When C$_{6}$H$_{4}$CuN$_{6}$O$_{4}$ [C2/m] is calculated with r2SCAN+rVV10, the K$_{0}$ is 22 GPa.